First-principles data

| Crystal | Symmetry | Functional | Remark | Electron band mass [m_0] |
|---|---|---|---|---|
| ordered GaSe<sub>0.75</sub>S<sub>0.25</sub> | P6<sub>3</sub>mc, No. 186 | r2SCAN+D3(BJ) | doubtful | 0.18 |